| formula | symmetry | functional | K_0 [GPa] |
|---|---|---|---|
| Cs₂AuI | No. 123 | SevenNet-l3i5 (machine-learned potential) | 12 |